Simulation summary

PET-MAD-S 1.6 (machine-learned potential) run on hafnium silver germanide (HfAgGe2) in P4/nmm, no. 129 finished: formation energy per atom = -0.29 eV/atom
HSE06 hybrid DFT run on Ta2IrAl3 in P63/mmc (remark: doubtful: it includes the strain energy of another functional's geometry) finished: formation energy per atom = -0.69 eV/atom
r2SCAN meta-GGA run on Nb-Ir compound NbIr8 in I4/mmm, no. 139 finished: formation energy per atom = -0.25 eV/atom
DFT (PBEsol) run on Ba-La-Sr-Zn compound BaLa3Sr4Zn2 in Amm2, no. 38 finished: formation energy per atom = -0.03 eV/atom
DFT-LDA run on Al2Ga2S2TeSe3 in P1, no. 1 (remark: doubtful: it includes the strain energy of another functional's geometry) finished: formation energy per atom = -0.69 eV/atom
DFT (PBEsol) run on Ru-Rh-Al compound RuRh5Al6 in Immm, no. 71 finished: formation energy per atom = -1.05 eV/atom
BEEF-vdW run on Au-Cu compound Au6Cu7 in R-3m, no. 166 (remark: doubtful: it includes the strain energy of another functional's geometry) finished: formation energy per atom = 0.03 eV/atom
HSE06 hybrid DFT run on Lu2AuCu in Pmc21 finished: formation energy per atom = -0.58 eV/atom
DFT (PBEsol) run on Rh-Ga compound Rh2Ga5 in C2/c, no. 15 finished: formation energy per atom = -0.49 eV/atom
DFT (PBEsol) run on Ti-Ta-Ni-Al compound TiTaNi2Al4 in Pmm2, no. 25 finished: formation energy per atom = -0.33 eV/atom
r²SCAN+D3(BJ)+SOC run on Bi2Sc6SbSe3 in C2/m, no. 12 finished: formation energy per atom = -1.39 eV/atom
PET-OMat-S (machine-learned potential) run on gold gallium antimonide (Au2GaSb) in I-42d, no. 122 finished: formation energy per atom = -0.07 eV/atom